1. monoclinic hafnium dioxide, W-vacancy pair (W$_{\mathrm{Hf}}$–v$_{\mathrm{Hf}}$), net spin 0 μB at charge 0 and 1 μB at charge -1: DFT-r2SCAN (remark: one charge is never the lowest (negative U); from an extrapolated curve; such values missed their lab check) Franck–Condon shift d$_{FC}$ in charge state 0, from the geometry of charge state -1 2.49 eV
2. O vacancy close to the o-HfO$_{2}$(100)/a-Al$_{2}$O$_{3}$ heterointerface, 1.3 Å into the amorphous Al2O3 from interface 1, at a site bonded to 3 Al, Fermi level at the VBM of orthorhombic HfO2, against O2 molecules: DFT-HSE06 (remark: one site in one model; not checked against measurements) formation energy for a defect charge of +1 3.14 eV, formation energy for a defect charge of 0 6.46 eV
3. clean GaN(10$\bar{1}$0), O atom (in C6O5W; bonded to C; 5.2 Å above the adsorbate-free surface's top heavy atom) of reacted W(CO)6 (split into C6O5W (on Ga and N) and O (on Ga)), coverage 1.01 per nm²: r²SCAN ΔSCF on r²SCAN+rVV10 geometries (remark: its lab check passed, but had no case like this; other products may be lower; less sure, as electrons probably drifted into a level that the hole pulls down) O 1s core-level binding energy (CLBE, from the surface's pre-adsorption vacuum level, aligned to one measured peak) 538.74 eV
4. luzonite Ga3AlAs4 [P-43m], interstitial Zn, an ordered alloy: DFT-r2SCAN Bader charge on Zn for defect charge state q = +2 0.64 e